Q: What does transition-state theory on optB88-vdW//r²SCAN+rVV10 give for the reaction MoO2Cl2 → MoO2Cl* + Cl* at a full inhibitor layer of aniline (bound by aniline → C6H6N* + H*; 1.7 per nm²), less one molecule per cell, on bare amorphous HfO2 (1.19 nm² cell, gas at 10 Pa) (remark: not checked against measurements; an upper limit; one patch of a glass that a learned potential made; the reference layer relaxed to a lower form; with estimated vibrations)?
A: The log10 of the net rate per site in s⁻¹ at 250 °C, ignoring competing reactions is 4.2, the log10 of the net rate per site in s⁻¹ at 400 °C, ignoring competing reactions is 4.1 and the log10 of the net rate per site in s⁻¹ at 550 °C, ignoring competing reactions is 2.4.